Calculated properties

Within SevenNet-0 (machine-learned potential), La2Ir4GaSn3 [P-4m2] is found to have a formation energy of -0.6 eV/atom.

Within DFT (r2SCAN), Al3Co4Ge [Pmmm] (under uniaxial strain of -3% in the [001] direction) is found to have a density of states within about 0.2 eV of the Fermi level of 0.389 states/eV per atom, a spin polarisation near the Fermi level of 60.60 % and a largest spin moment on one atom of 0.553 μB.

Ni6N [P-31m] was studied in MACE-MPA-0 (machine-learned potential), where its elastic constant C44 equals 76.43 GPa, its Poisson's ratio (Hill average) equals 0.324, its longitudinal speed of sound in a polycrystal equals 6.143 km/s, its transverse speed of sound in a polycrystal equals 3.138 km/s and its elastic Debye temperature equals 483.6 K.

Within DFT (r2SCAN), CdZnMg4S6 [C2] is found to have a hole mass (harmonic mean over directions) of 0.513 m_e and a median energy of the optical transitions of 6.647 eV.

Within DFT-PBEsol, Ga3P2As [Immm] is found to have a density of states within about 0.2 eV of the Fermi level of 0.505 states/eV per atom.

WGeO4 [P-421m] was studied in MACE-MPA-0 (machine-learned potential) (remark: without LO-TO splitting), where its highest zone-center phonon equals 638 cm-1.

Zn4Mg4TeSSe6 [Cm] was studied in MACE-MPA-0 (machine-learned potential), where its formation energy equals -1.0 eV/atom.

Within DFT-PBEsol, Al6CoGe2 [P-6] (-4.5% [11-20] uniaxial strain, lateral dimensions fixed) is found to have a density of states within about 0.2 eV of the Fermi level of 0.338 states/eV per atom, an energy relative to the unstrained cell of 14.78 meV/atom and a uniaxial stress, positive in tension of -6.908 GPa.

Within DFT-PBEsol, Au5Co [P4/mmm] (biaxially strained by +1.5% in the (001) plane) is found to have a lattice constant a of 2.881 Å, a lattice constant c of 11.60 Å, a density of 18.00 g/cm³, a mean distance to the nearest neighbour of 2.763 Å, a shortest distance from Au to its first shell of neighbours of 2.645 Å and a longest distance from Au to its first shell of neighbours of 2.899 Å.

In experiments on unstrained FeSi (P213), the density is 6.1 g/cm³ (300 K). ε-FeSi [P213] (biaxially strained by -3% in the (110) plane) was studied in hybrid DFT (HSE06), where its density equals 6.921 g/cm³, its mean distance to the nearest neighbour equals 2.210 Å, its shortest distance from Fe to its first shell of neighbours equals 2.188 Å, its longest distance from Fe to its first shell of neighbours equals 2.703 Å and its strain normal to the (110) plane equals 1.675 %.

Within DFT (r2SCAN), Mn2FeCoNi2 [P3m1] (+4.5% shear strain between [11-20] and [1-100]) is found to have a density of states within about 0.2 eV of the Fermi level of 0.641 states/eV per atom, a spin polarisation near the Fermi level of -54.89 %, a largest spin moment on one atom of 3.630 μB, an energy relative to the unstrained cell of 6.125 meV/atom and a shear stress of 3.716 GPa.

Within BEEF-vdW, InZnSr6 [Cmmm] is found to have a density of states within about 0.2 eV of the Fermi level of 0.916 states/eV per atom.

ferberite (FeWO4) [P2/c] (+2.25% biaxial strain in the (001) plane, other dimensions held) was studied in DFT (r2SCAN), where its magnetic moment equals 0.7 μB/atom.

Within EAM (force field), Fe5Pd2Pt2 [C2/m] is found to have a shear modulus (Hill average) of 50.20 GPa, a Young's modulus (Hill average) of 137.5 GPa, a Poisson's ratio (Hill average) of 0.369, a longitudinal speed of sound in a polycrystal of 4.353 km/s, a transverse speed of sound in a polycrystal of 1.983 km/s and an elastic Debye temperature of 284.9 K.

In experiments on ZrC (Fm-3m), the bulk modulus is 223 GPa (cubic, 293 K, polycrystal average from single-crystal data). Within DFT (r2SCAN), B1 ZrC is found to have a bulk modulus of 231 GPa.

C6H3Cl3 [C2/c] (-2.4% biaxial strain in (001), no Poisson relaxation) was studied in rVV10 (remark: doubtful), where its electron effective mass equals 2.58 m_e.

weberite-type NbLa3O7 [Pnma] was studied in DFT-PBEsol, where its static dielectric constant equals 32.

Within hybrid DFT (HSE06), LiAg2InCl6 [R3] (remark: doubtful: it includes the strain energy of another functional's geometry) is found to have a formation energy of -1.1 eV/atom.

Bi5PbHg2 [Cm] (biaxially strained by +0.8% in the (010) plane) was studied in PET-OMAD-S (machine-learned potential), where its volume equals 29 Å³/atom.

Ir2Nb3Zr3 [Pmm2] was studied in DFT-PBEsol, where its volume equals 18 Å³/atom.

BaCrMoO6 [Cm] (on the lattice of CaCrMoO6) was studied in r2SCAN-L, where its density of states within about 0.2 eV of the Fermi level equals 0.352 states/eV per atom, its spin polarisation near the Fermi level equals 100 % and its largest spin moment on one atom equals 1.419 μB.

When HgSe (F-43m) is measured, the band gap is 0.0 eV (zero-gap material). Within hybrid DFT (HSE06), HgSe [P3221] is found to have a theoretical smallest direct gap of 2.064 eV.

Within hybrid DFT (HSE06), AlCuAgLu [F-43m] is found to have a theoretical band gap of 0.0 eV.

Within WC, hcp Al [P63/mmc] (+5.4% shear, axes [0001] and [11-20]) is found to have a density of states within about 0.2 eV of the Fermi level of 0.424 states/eV per atom, a mean Fermi velocity of 14.45 10⁵ m/s and a shear stress of 0.530 GPa.